DFT results

DFT-PBEsol predicts that the (213̄3) twin boundary in Mg-type Hf (remark: the same calculation in r2SCAN missed its lab check; may depend on the cell's size) has an E_GB of 0.822 J/m^2.

ωB97M-V//PBE0-D3(BJ) predicts that the gas-phase reaction BiCl2I → BiCl2 + I (remark: not checked against measurements) has a bond dissociation enthalpy at 298 K of 175.4 kJ mol⁻¹, a free energy change ΔG for the reaction at 298 K, 1 bar of 138 kJ mol⁻¹, a free energy change ΔG for the reaction at 500 K, 1 bar of 112 kJ mol⁻¹ and a free energy change ΔG for the reaction at 700 K, 1 bar of 85 kJ mol⁻¹.

DFT-PBEsol predicts that a substitutional Mn impurity in Cu (Fm3̄m, #225) (remark: this method missed its lab check) has a V_rel of 2.2 Å3, a formation energy sensitivity to equibiaxial tensile strain in the (111) plane, ∂E_form/∂ε of -30 meV/% and a strain derivative of the defect formation energy under uniaxial tension along [100] of -4 meV/%.

CCSD(T)//ωB97X-D3(BJ) gives the gas-phase dissociative electron attachment e⁻ + NiHF → NiH + F⁻ (remark: not checked against measurements) a thermochemical threshold at 0 K of 1.04 eV.

r²SCAN+rVV10 gives the reaction C2H2(g) → C2H2* (addition to dangling bonds; one C atom bonds to each site) at the two atoms of one dimer (bare Si and bare Si) on otherwise H-covered 3C-SiC(001)-2×1 (1.52 nm² surface cell) (remark: the saddle may be that of another motion) a zero-point energy correction to the activation energy from the adsorbed state of -0.01 eV and a zero-point energy correction to the transition-state energy relative to the separated reactants of 0.05 eV.

ωB97M-V/SMD//B3LYP-D4 with 12 explicit outer waters and a learned potential's vibrations predicts that the aqueous conversion of [Cu(NH3)(H2O)2]⁺ (T-shaped, singlet) to [Cu(NH3)(H2O)3]⁺ (seesaw, singlet) (equation balanced using liquid H2O) (remark: not checked against measurements; unsure by about 10 kJ/mol) has a ΔG° at 25 °C of 13.0 kJ mol⁻¹.

RPBE//rev-vdW-DF2 gives the decomposition step of surface-bound cyclic CH₂CH₂CH₂CHCH to cyclic CH₂CH₂CHCHCH plus adsorbed H on Al/Rh-terminated RhAl(110) a barrier height from the adsorbed reactant to the transition state of 0.91 eV and a transition-state level on the energy profile, with the gas-phase reactant as zero of 0.84 eV.

r²SCAN+rVV10 gives the band of the symmetric C-H stretch of CH3 bonded to N (mixed with the C-H stretch of CH2 bonded to C and N; 3 modes per cell) at the reacting site after the step O-H* + Hf(NEtMe)4 → O-Hf(NEtMe)3* + HNEtMe on OH/H-terminated Ge(100)-(2×1) (one of each per dimer, all OH on the same side of the dimer row) (cell area 1.3 nm²) (remark: the product may have lower forms) a min. harmonic freq. in the band of 2920 cm^-1, a highest harmonic frequency in the band of 2944 cm^-1, a harmonic vibrational frequency for an electric field normal to the surface of 2942 cm^-1 and a harmonic wavenumber for an electric field parallel to the surface of 2928 cm^-1.

r²SCAN+rVV10//rev-vdW-DF2 predicts that HMe-amd adsorbed on Sc/Si-terminated ScSi(010) (axes c < a < b) (HMe-amd: N,N'-dimethylacetamidine) (remark: the same calculation in rev-vdW-DF2 missed its lab check on binding energies; the program warned about an electronic state) has a harmonic Gibbs free energy of adsorption at 10 Pa and 200 °C of -0.33 eV, a harmonic Gibbs free energy of adsorption at 10 Pa and 300 °C of -0.04 eV and a harmonic Gibbs free energy of adsorption at 10 Pa and 400 °C of 0.25 eV.

DFT-PBEsol predicts that a-Ir₈₀N₂₀ (from a melt-quench simulation) (remark: some light atoms bonded to each other; a learned potential made the glass) has a density of states at the Fermi level of 0.88 states/(eV atom).

RPBE//rev-vdW-DF2 predicts that Al(CH₃)₂/Ru(101̄1) (remark: the same calculation in rev-vdW-DF2 missed its lab check; some starts fell apart, so it may be short-lived) has a formation energy referenced to solid Al and gas-phase CH₄ and H₂ of 0.08 eV.

DD-r²SCAN gives substitutional Co on the Ga site in zinc-blende GaP (F4̄3m, #216) (most favourable atomic arrangement for each defect charge) (remark: not checked against measurements) a defect relaxation volume for q = 0 of -4.1 Å3, a rate of change of formation energy with (001) in-plane biaxial tensile strain at charge 0 of 27 meV/%, a strain derivative of the defect formation energy for uniaxial stress along [110] (tensile strain positive), charge state 0, minimum over defect orientations of -9 meV/% and a rate of change of the formation energy with uniaxial-stress tensile strain along [110], q = 0, highest value over orientations of 35 meV/%.

DFT-PBEsol predicts that Mg and Si co-doped wurtzite AlN (8.33% and 8.33% of cation sites, respectively) ((0001) film, -2% biaxial strain, one Al₄₀Mg₄Si₄N₄₈ SQS) (remark: the same calculation in r2SCAN+rVV10 missed its lab check) has a thickness-mode electromechanical coupling coefficient kt² of 4.2 %.

RPBE gives the aluminum vacancy on the aluminum/copper-terminated (001) face of CuAl in the C2/m structure (cut: ideal, termination: lowest energy, cell angle β: 125°) (remark: not checked against measurements; its lowest form is Cu vacancy plus Cu on Al's site) an effective formation energy with chemical potentials set by the stoichiometric bulk crystal at 300 °C of 0.75 eV.

transition-state theory on HSE06-D3(BJ)//r²SCAN+rVV10 gives the reaction [C5H7O2]* + Ru(tmm)(CO)3 → [C5H7O2]Ru(tmm)(CO)2* + CO (Ru(tmm)(CO)3 = tricarbonyl(trimethylenemethane)ruthenium) at a full inhibitor layer of acetylacetone (enol) (bound by Hacac + OH* → C5H7O2* + H2O; 3.0 per nm²) on hydroxylated monoclinic ZrO₂(1̄11) with 4.5 bridging OH nm⁻² (1.33 nm² surface unit cell, gas-phase pressure of 10 Pa) (remark: not checked against measurements; from a constrained structure, not a true saddle; the final products' energy is unknown; with estimated vibrations) a log10 of the net turnover frequency in s⁻¹ at 150 °C, neglecting competing reactions of -56.5, a log10 of the net turnover frequency in s⁻¹ at 250 °C, neglecting competing reactions of -45.8 and a log10 of the net turnover frequency in s⁻¹ at 350 °C, neglecting competing reactions of -38.5.

r²SCAN with HSE06 band edges predicts that substitutional P on the Ga site in wurtzite GaN (P6₃mc, #186) (remark: a further charge may be stable) has a highest stable charge q of 2 e and a lower end of the stable charge-state range of 0.00 e.

DFT (r2SCAN) predicts that P42/nmc ZrO₂ containing 3.12% uncompensated V_O per O site (in its most stable orientation for a coherent match to the (001) plane of the polar polymorph under -2% biaxial strain, Zr₃₂O₆₂ supercell) (remark: the same calculation in r2SCAN+rVV10 missed its lab check) has a mean static dielectric constant at fixed strain of 43.0, a clamped out-of-plane static dielectric constant with the c axis lying in the film plane of 59.7, a lowest principal static dielectric constant at constant strain of 18.5, a middle eigenvalue of the static dielectric tensor at fixed strain of 50.7 and a largest principal static dielectric constant at fixed strain of 59.9.

RPBE ΔSCF on r²SCAN+rVV10 geometries predicts that a Hf atom (bonded to 3 N and 5 C) of intact adsorbed HfCp(NMe2)3 on pristine rhodium (111) substrate (adsorption density 1.01 nm⁻²) (remark: not checked against measurements; less sure for a transition metal in a compound) has a core-level Hf 4f7/2 binding-energy shift (relative to Hf bonded to 3 N and 5 C in gaseous HfCp(NMe2)3, after adding the adsorbate-free surface's work function) of 0.49 eV.

r²SCAN+rVV10 predicts that the reaction Al* + 3 F* + HI(g) → Al vacancy + AlF2I(g) + HF(g) at a top Al atom (originally bonded to 4 F and 2 O) on amorphous AlOF (after surface restructuring, in a cell of 1.39 nm²) (remark: this method missed its lab check on which materials etch; one site of one small amorphous model) has an overall ΔE per removed atom of 5.91 eV.

HISS predicts that Fe on Hf's site in monoclinic HfO2 (P21/c) (net spin 5 μB at charge -1 and 4 μB at charge -2) (remark: such values missed their lab check) has a vertical transition energy for radiative electron capture, initial charge state -1 of 1.69 eV and a vertical optical ionization energy, electron to the conduction band, initial charge state -2 of 3.78 eV.

HSE06 on r²SCAN+rVV10 geometries predicts that polar orthorhombic (Pca21) HfO₂ with Al on 6.25% of the cation sites and F on 3.12% of the anion sites (unstressed, one Hf₃₀Al₂O₆₂F₂ SQS, +P to −P along the lowest unconstrained path located, 32 f.u. switched) has a computed band gap E_g (at the transition state) of 6.21 eV.

r²SCAN+rVV10 predicts that the reaction O-HfCl3* + H2O → O-HfCl2(OH)* + HCl (co-reactant's ligand exchange; following O-H* + HfCl4 → O-HfCl3* + HCl; the grafted Hf is bonded to one O and one OH of the surface) on α-cristobalite SiO₂(101) terminated by 4.9 non-geminal single silanol groups per nm² (1.63 nm² surface cell) (remark: this method missed its lab check on barriers) has an E_a from the adsorbed state of 1.03 eV, a ΔE_TS with reactants at infinite separation as reference of -0.01 eV, a barrier for the back reaction of the adsorbed products of 0.00 eV and a max(E_j − E_i) over all states i and later states j of the reaction path, including the desorbed state of 1.33 eV.

RPBE//rev-vdW-DF2 gives the reaction MoH2Cp2* → MoH2(Cp)* + (Cp)* on Mo(110) precovered with 1.7 (Cp) per nm² (surface cell area 1.75 nm²) (remark: the barrier may be far too high, as the path may not begin at the reactant's lowest pose) a barrier height from the adsorbed reactant to the transition state of 0.81 eV and a transition-state level on the energy profile, with the gas-phase reactant as zero of -0.51 eV.

rev-vdW-DF2 gives an adlayer of atomic H on Ir(111) (1.03 nm² cell) a surface work function at 15.5 adsorbates/nm² of 5.59 eV, an average Bader charge per adsorbate at a coverage of 15.5 nm⁻² of -0.04 e, a surface work function at 17.4 adsorbates/nm² of 5.41 eV, an average Bader charge per adsorbate at a coverage of 17.4 nm⁻² of -0.05 e, a surface work function at 21.3 adsorbates/nm² of 5.05 eV and an average Bader charge per adsorbate at a coverage of 21.3 nm⁻² of -0.05 e.

r²SCAN-D4//ωB97X-D3(BJ) gives the gas-phase dissociation Ta(NtBu)H2 → Ta(NtBu)H + H (remark: not checked against measurements; a ground state's spin is unsure; lacks the spin-orbit correction) a bond dissociation energy D_0 of 3.31 eV.

RPBE//r²SCAN+rVV10 gives the reaction CoCp2 → C10H9Co* + H* (by C-H scission; CoCp2 = bis(cyclopentadienyl)cobalt) on bare Co(0001) (0.84 nm² cell) (remark: not checked against measurements) an adsorbed-product state energy with respect to the isolated reactants of -0.16 eV.

rev-vdW-DF2 predicts that Rh(C2H4)Cp adsorbed on Si-terminated MnP-type RhSi(011) (axes b < a < c) has a closest Rh(ads)–Si(surf) contact of 2.48 Å, a shortest Rh(adsorbate)–Rh(surface) bond length of 2.96 Å, a max. Rh-C bond length (adsorbate) of 2.35 Å and a longest C–C bond in the adsorbed species of 1.44 Å.

scalar-relativistic LDA predicts that a two-atom system of uncharged Y and Cs in free space (lowest state found, referenced to the free atoms) (remark: not checked against measurements) has a pair potential V(r) at r = 2.4 Å of 1.217 eV, a pair potential V(r) at r = 2.6 Å of 0.231 eV, a pair potential V(r) at r = 2.8 Å of -0.251 eV, a pair potential V(r) at r = 3 Å of -0.497 eV and a pair potential V(r) at r = 3.25 Å of -0.627 eV.

r²SCAN with HSE06 band edges gives a N interstitial in alpha-Al₂O₃ (Δμ_i = 0 for all elements, relative to the elemental phases) (remark: a lower state may be missing; not checked against measurements) a defect formation enthalpy with the Fermi energy at midgap of 7.19 eV and a thermodynamically stable charge state at E_F = E_VBM + E_g/2 of -1 e.

r²SCAN+rVV10 predicts that HfCl₄ adsorbed on hydroxylated anatase TiO₂(001) with 4.7 × 10¹⁴ terminal OH per cm² (coverage 0.78 × 10¹⁴ cm⁻², molecular state) (remark: the real surface's reconstruction is left out) has a shortest bond length between an Cl atom of the adsorbate and an Ti atom of the surface of 2.54 Å, a shortest bond length between an Hf atom of the adsorbate and an O atom of the surface of 2.08 Å and a largest Hf-Cl bond length change, adsorbed minus free molecule of 0.218 Å.

rev-vdW-DF2 predicts that an interstitial Ga atom located within the sheet of suspended monolayer GaS (remark: such values missed their lab check) has a trap level E_t − E_v (+2/+1) of -1.06 eV, a trap depth E_c − E_t (+2/+1) of 3.49 eV and a CTL (+2/+1) w.r.t. vacuum of -7.50 eV.

HSE06 ΔSCF on r²SCAN+rVV10 geometries predicts that a surface N atom (bonded to H and Si, and to Ti of the adsorbate; accepting an H bond from N, donating an H bond to N; level with the adsorbate-free surface's top heavy atom) beside the adsorbed product of the step N-Ti(NMe2)3* + NH3 → N-Ti(NH2)(NMe2)2* + HNMe2 (earlier: Ti(NMe2)4 binds at N-H and loses NMe2 as HNMe2) on NH₂- and NH-covered beta-phase Si₃N₄(0001) (6.0 and 6.0 per nm², respectively) (adsorption density 0.67 nm⁻²) (remark: its lab check passed, but had no case like this; the product may have lower forms) has a N 1s BE (vs. E_vac of the adsorbate-free surface, one-point calibration to experiment) of 400.49 eV and a N 1s binding energy shift relative to the substrate peak of 0.05 eV.